In2SiO5 (P-1), neutral O vacancy (site 9 of 10), 32-atom cell by DD-r2SCANH → calculated widest gap near the Fermi level 4.521 eV, calculated gap between filled and empty levels 4.521 eV
In4Al3Sb7 (Imm2), neutral In vacancy (site 2 of 2), 28-atom cell by HSE → calculated widest gap near the Fermi level 0.529 eV, calculated gap between filled and empty levels 0.000 eV
intermetallic V<sub>3</sub>Cr<sub>4</sub> (#160), Ti incorporated on the vanadium sublattice (site 1 of 3), 1 of 12 replaced by r2SCAN-L → density of states within about 0.4 eV of the Fermi level 0.942 states/eV per atom
VSnS<sub>3</sub>Te (#156), neutral S on the Te site, vs. pure elements, 24 atoms/cell by HSE06+D3(BJ) (remark: doubtful: it includes the strain energy of another functional's geometry) → defect formation energy -0.3 eV
Nb₂MoCN₂ (P3m1, no. 156), neutral N antisite on the C site (NC), 24-atom simulation cell by GGA-PBEsol → density of states within about 0.4 eV of the Fermi level 0.185 states/eV per atom
Y4ZnC2Bi (P-6m2) by r²SCAN → energy of formation -0.6 eV per atom
beryllium copper gallium selenide (BeCuGaSe<sub>3</sub>) (#8) by HSE → shortest distance between two atoms 2.193 Å
In3Ga3N4As2 (P3m1), neutral In vacancy (site 2 of 3), 36-atom cell by HSE → density of states within about 0.4 eV of the Fermi level 0.086 states/eV per atom